Computed values

Compound; Space group; Case; Method; Remark; Result; expt.
Zr3Zn; I4/mmm; -; PBEsol; -; ΔH_f -0.1 eV atom⁻¹; -
DyMn2GeSi; I4mm; on the lattice of LaMn2GeSi; PBEsol; -; "mean density of states in a window of roughly ±0.2 eV centred on E_F 1.873 states/eV per atom; near-E_F spin polarization -76.88 %; maximum local spin moment 4.679 μB"; -
Sn3Si4; R-3m; -; PBEsol; -; "mean density of states in a window of roughly ±0.4 eV centred on E_F 0.063 states/eV per atom; polycrystalline shear modulus in the Voigt-Reuss-Hill approximation 39.08 GPa; modulus of elasticity (Hill average) 97.51 GPa; C11 120.8 GPa; C12 40.06 GPa; C13 31.08 GPa"; -
Zr2Co2FeNi; C2/m; on the lattice of Zr2Co2NiPd; r2SCAN; -; softest optical mode frequency at q = 0 (negative if unstable) 90.30 1/cm; -
In3Ga2P3As2; Imm2; -; PBEsol; -; theoretical E_gap 0.3 eV; -
FrLuTe2; P63/mmc; -; r2SCANh; -; theoretical direct gap E_g,dir 2.501 eV; -
Al7NAs6; R3m; -; PBEsol; doubtful: the gap is so narrow that the bands may be crossed or inverted; theoretical direct gap E_g,dir 0.126 eV; -
powellite (CaMoO4); -; +1% uniaxial strain along [001]; r2SCAN; -; "softest optical mode frequency at q = 0 (negative if unstable) 110.6 1/cm; ⟨ε_∞⟩ 3.728; directionally averaged long-wavelength refractive index 1.931; birefringence (n_e − n_o) 0.004"; unstrained CaMoO4 (powellite, I41/a): refractive index 2, size of the birefringence 0.011 (at 589 nm)
Na2AcLuSe4; P2/m; -; HSE06; -; theoretical E_gap 2.9 eV; -
CaMgPt2Al; I-4m2; -; HSE06; -; average volume per atom 20 Å3/atom; -
MoPt3; Pmmn; -; r2SCAN; -; softest optical mode frequency at q = 0 (negative if unstable) 86.20 1/cm; -
Si2CN4; Aea2; +1% biaxial strain in the (001) plane; r2SCAN+D4; -; average volume per atom 13 Å3/atom; -